DFT results

Within PET-OMat-S (machine-learned potential), FeNiB2 [Pmc21] (+1.6% uniaxial strain along [010]) is found to have an atomic volume of 8 Å3/atom. cubic Ni$_7$Ru [Fm$\bar{3}$m, cubic] was studied in MACE-MPA-0 (machine-learned potential), where its atomic volume equals 11 Å3/atom.